Calculated properties

Task: estimate the r2SCAN result for La₂MgAl₇ [#115].
Answer: bare plasma frequency ω_pl 3.98 eV, √⟨v_F²⟩ 4.75 ×10⁵ m/s, product of electrical resistivity ρ and carrier mean free path λ 16.2 ×10⁻¹⁶ Ω m², ω_p,min 3.75 eV, maximum plasma frequency 4.41 eV and product of resistivity and electron mean free path along the most favourable axis 12.9 ×10⁻¹⁶ Ω m²

Task: estimate the r2SCAN result for Fe₂RhPd₅ [#55].
Answer: spontaneous magnetization 0.98 T and Fermi-level spin polarization -43 %

Task: estimate the r2SCAN result for La₅Sn₂As [#140].
Answer: first-neighbor distance r(Sn–Sn) 3.09 Å, shortest La–Sn distance 3.25 Å and shortest La–As distance 3.42 Å

Q: What does r2SCAN give for TiTaVIr [F-43m]?
A: The logarithmic derivative of the magnetic moment with respect to volume is 3.01 and the hydrostatic bulk modulus is 213 GPa.

Q: What does r²SCAN+U give for BiMnO₄ [#63]?
A: The atomic volume is 15 Å³ per atom.

Task: estimate the r2SCAN result for Ag3Ga2Al6 [R-3m].
Answer: density of states at the Fermi energy 0.35 per eV per atom

Q: What does r²SCAN+U give for NaLi₂NpO₄ [#119]?
A: The Bader partial charge averaged over Na sites is 0.85 e, the Bader partial charge averaged over Li sites is 0.91 e, the Bader partial charge averaged over Np sites is 2.60 e and the Bader partial charge averaged over O sites is -1.32 e.

Q: What does r2SCAN give for NiPdGe₂ [#26]?
A: The interband contribution to ε_2 at 3 eV is 14 and the interband contribution to ε_2 at 5 eV is 10.

Task: estimate the r2SCAN result for Fr₂SrF₄ [#139].
Answer: effective mass of electrons 0.42 m_e

Task: estimate the r²SCAN+rVV10 result for SmPaSe₄ [#12].
Answer: 5d orbital population per Sm atom (occupied states) 1.8, 6d orbital population per Pa atom (occupied states) 2.7, 5f orbital population per Pa atom (occupied states) 1.6, centre of gravity of the occupied Pa 5f states with respect to the top of the valence band -1.31 eV, 4p orbital population per Se atom (occupied states) 4.4 and centre of gravity of the occupied Se 4p states with respect to the top of the valence band -1.93 eV

Q: What does HSE06 give for Bi₂SeS₂ [#71]?
A: The theoretical E_gap is 1.2 eV.

Task: estimate the r²SCAN+rVV10 result for AgGaSiSe₄ [#82].
Answer: electric field gradient V_zz at Si -0.24 ×10²¹ V/m², silicon electric field gradient (EFG) asymmetry parameter 0.00, electric field gradient V_zz at Se -23.8 ×10²¹ V/m² and selenium electric field gradient (EFG) asymmetry parameter 0.89

Task: estimate the r²SCAN+rVV10 result for zirconium pentatelluride [#8].
Answer: elastic constant C11 52.6 GPa, elastic constant C12 16.6 GPa, elastic constant C13 3.7 GPa, elastic constant C22 84.8 GPa, elastic constant C23 9.2 GPa and elastic constant C33 29.9 GPa

Q: What does r2SCAN give for Hf2MoAl [P4/mmm]?
A: The bare plasma frequency ω_pl is 4.31 eV, the √⟨v_F²⟩ is 4.88 ×10⁵ m/s, the product of electrical resistivity ρ and carrier mean free path λ is 13.7 ×10⁻¹⁶ Ω m², the ω_p,min is 3.67 eV, the maximum plasma frequency is 5.36 eV and the product of resistivity and electron mean free path along the most favourable axis is 9.06 ×10⁻¹⁶ Ω m².

Task: estimate the r2SCAN result for Rb4Au3Cd [Pmm2].
Answer: bandgap calculated with spin–orbit coupling (SOC) 0.00 eV

Q: What does r²SCAN+U give for InMoO₄ [#164]?
A: The conduction-band density-of-states effective mass is 10 m_e, the CB effective density of states at 300 K is 7.9e+20 cm⁻³, the gap to the next-higher conduction band is 0.12 eV, the m_h is 3.5 m_e, the hole density-of-states effective mass is 4.4 m_e and the valence-band effective DOS at 300 K is 2.3e+20 cm⁻³.

Task: estimate the r2SCAN result for La₂IrPd₃Sb₄ [#115].
Answer: CIELAB lightness L* 74, colour parameter a* 0.00, colour coordinate b* 4 and C*_ab 4

Q: What does r2SCAN give for Ba₂BiVO₆ [#36]?
A: The m_e* along c is 0.73 m_e, the electron mass parallel to the a-axis is 1.6 m_e and the m_e* along b is 5.8 m_e.

Q: What does r2SCAN give for holmium diboride [#191]?
A: The volume-normalized absorption cross section of a small nanosphere in water (400–700 nm) is 17 μm²/μm³ and the volume-normalized absorption cross section of a small nanosphere in water (700–1350 nm) is 15 μm²/μm³.

Q: What does HSE06 give for CsK2Sn2Br7 [Imm2]?
A: The theoretical direct gap E_g^dir is 2.29 eV, the bandgap calculated with spin–orbit coupling (SOC) is 2.17 eV and the theoretical direct gap E_g,dir with spin-orbit coupling included is 2.17 eV.

Task: estimate the r2SCAN result for Ba2LaTeO6 [C2/m].
Answer: Fermi-level DOS projected onto Ba 5d orbitals (per eV per Ba atom) 0.019, Fermi-level DOS projected onto La 5d orbitals (per eV per La atom) 0.16, Fermi-level DOS projected onto La 4f orbitals (per eV per La atom) 0.10, Fermi-level DOS projected onto Te 5s orbitals (per eV per Te atom) 0.71, Fermi-level DOS projected onto Te 5p orbitals (per eV per Te atom) 0.008 and Fermi-level DOS projected onto O 2p orbitals (per eV per O atom) 0.23

Task: estimate the r2SCAN result for LaNiP [#109].
Answer: Bader partial charge averaged over La sites 1.55 e, Bader partial charge averaged over Ni sites -0.32 e and Bader partial charge averaged over P sites -1.23 e

Task: estimate the r²SCAN+rVV10 result for C12H12MnN10O2 [P21/c].
Answer: atomic volume 10 Å³ per atom

Task: estimate the HSE06 result for Ba₃TaP₄ [#62].
Answer: theoretical E_gap 0.0 eV

Q: What does r²SCAN+rVV10 shifted to the HSE06 gap give for CsCaGaS₃ [#63]?
A: The direct optical absorption onset E_onset at 1 μm⁻¹ is 3.19 eV, the theoretical optical absorption onset relative to E_g is 0.12 eV, the direct optical absorption onset E_onset at 10 μm⁻¹ is 4.95 eV, the α_dir(589 nm) is 0.00 per μm and the ideal solar conversion efficiency of a 0.5 micron thick PV cell without phonon-assisted absorption is 2.8 %.

Q: What does r²SCAN+rVV10 give for PbTcO₄I [#12]?
A: The effective mass of electrons is 3.80 m_e.

Task: estimate the r2SCAN result for BaIn₄Sn₂ [#65].
Answer: elastic constant C11 34.0 GPa, elastic constant C12 35.7 GPa, elastic constant C13 42.6 GPa, elastic constant C22 57.6 GPa, elastic constant C23 29.9 GPa and elastic constant C33 36.9 GPa

Task: estimate the r2SCAN result for Ca₅Zn₄Ge [#123].
Answer: electric field gradient V_zz at Ge -5.39 ×10²¹ V/m², germanium electric field gradient (EFG) asymmetry parameter 0.00, Ge quadrupolar coupling magnitude 25.5 MHz and position of the highest-frequency peak in the germanium NQR spectrum 4.26 MHz

Task: estimate the r²SCAN+rVV10 result for AgBiSnSe₄ [#74].
Answer: interband contribution to ε_2 at 0.5 eV 0.11, interband contribution to ε_2 at 0.75 eV 2.4, interband contribution to ε_2 at 1 eV 4.1, interband contribution to ε_2 at 1.25 eV 5.7, interband contribution to ε_2 at 1.5 eV 5.3 and interband contribution to ε_2 at 2 eV 2.6

Q: What does r²SCAN+rVV10 give for Na₂PtBr₅ [#63]?
A: The interband contribution to ε_2 at 3 eV is 2.6 and the interband contribution to ε_2 at 5 eV is 1.7.

Q: What does r2SCAN give for ordered Hg₀.₅Zn₀.₅S [#122]?
A: The first-order pressure coefficient of the electronic gap is 34.6 meV/GPa, the theoretical V(dE_g/dV) is -2.36 eV, the theoretical derivative of the smallest direct gap with respect to ln V is -2.36 eV and the hydrostatic bulk modulus is 68.2 GPa.

Q: What does r2SCAN give for Ba3In2NpO9 [P-3m1]?
A: The energy offset ΔE to the next same-spin valence band is 0.00 eV.